Simulation summary

| compound | symmetry | case | method | remark | ⟨ε⊥⟩ [%] |
|---|---|---|---|---|---|
| wurtzite ZnTe | P63mc | -3% [0001] uniaxial strain | GGA-PBEsol | doubtful | 0.739 |
| hexagonal BaTiO3 | P63/mmc | -2% [0001] uniaxial strain | GGA-PBE | - | 0.463 |
| B2 C2 La1 | P4/mbm | +1% [110] uniaxial strain | GGA-PBEsol | - | -0.231 |
| K1 La1 O6 Ru2 | P4/mmm | -2.4% [001] uniaxial strain | GGA-PBE | - | 0.946 |
| As2 Ba2 Mn3 O2 | I-4m2 | -1% [110] uniaxial strain | GGA-PBEsol | - | 0.272 |
| Ge4 Li9 | P63/mmc | -1.2% [0001] uniaxial strain | GGA-PBE | - | -0.044 |
| 2H-WTe2 | - | +0.75% [1-100] uniaxial strain | rVV10 | - | -0.155 |
| ScInB2O6 | R-3 | +1.2% uniaxial strain along [1-100] | GGA-PBEsol | - | -0.420 |
| CuPt-ordered Ga0.5Al0.5As | - | +1.5% [0001] uniaxial strain | GGA-PBE | - | -0.273 |
| Ca2 Ge1 Hg3 | R-3m | +2% [11-20] uniaxial strain | GGA-PBE | - | -0.719 |
| ordered In1.5Ga1.5N2As | P3m1 | +0.75% [0001] uniaxial strain | GGA-PBEsol | - | -0.234 |
| Pb2SSe | R-3m | -0.5% uniaxial strain along [1-100] | GGA-PBE | - | 0.154 |
| Sc3AlN4 | R-3m | -0.8% uniaxial strain along [0001] | GGA-PBEsol | - | 0.144 |
| ordered KSnAs0.5Sb0.5 | P3m1 | -2% [1-100] uniaxial strain | GGA-PBE | - | 0.548 |
| SrAu5 | P6/mmm | +1.5% uniaxial strain along [0001] | GGA-PBE | - | -0.508 |
| IrCo | R-3m | -2.4% uniaxial strain along [0001] | GGA-PBEsol | - | 0.468 |
| Ag2 Sn3 | P-3m1 | -3% [11-20] uniaxial strain | GGA-PBE | - | 1.358 |
| Ga1 In5 N6 | P3m1 | -2% [11-20] uniaxial strain | r²SCAN | - | 0.596 |
| ordered Ge0.625Sn0.375 | P3m1 | -2.4% [0001] uniaxial strain | GGA-PBE | - | 0.430 |
| ordered InAs0.5P0.5 | P-4m2 | +2% [001] uniaxial strain | GGA-PBE | - | -0.666 |
| ordered CuIn0.5Al0.5O2 | P-3m1 | +1.2% [1-100] uniaxial strain | GGA-PBE | - | -0.306 |
| ordered Ga0.75Al0.25N | P3m1 | +1.6% [0001] uniaxial strain | GGA-PBEsol | - | -0.293 |
| Gd2 Ge2 Mg1 | P4/mbm | -0.75% [001] uniaxial strain | GGA-PBE | - | 0.229 |
| Br2 Ca1 H12 O6 | P321 | +1% [0001] uniaxial strain | GGA-PBEsol | - | -0.159 |
| TiMoSeS | P3m1 | -1.5% uniaxial strain along [11-20] | GGA-PBEsol | - | 0.417 |
| Hf1 Se1 Te1 | P3m1 | +3% [11-20] uniaxial strain | PBE+D3(BJ) | - | -0.555 |
| In2GaAl2P5 | R3m | +3.6% uniaxial strain along [1-100] | r²SCAN | - | -0.861 |
| MgAl2CGe | P3m1 | +2.4% uniaxial strain along [0001] | r²SCAN | - | -0.496 |
| Li2CdSiS4 | I-4 | -3% uniaxial strain along [001] | GGA-PBE | - | 1.267 |
| ordered Ga0.5Al0.5N | P3m1 | -0.75% [0001] uniaxial strain | GGA-PBE | - | 0.144 |
| ordered In0.5Al0.5N | R3m | +0.8% [0001] uniaxial strain | GGA-PBE | - | -0.177 |
| HfSSe | P3m1 | -1.5% uniaxial strain along [1-100] | PBE+D3(BJ) | - | 0.265 |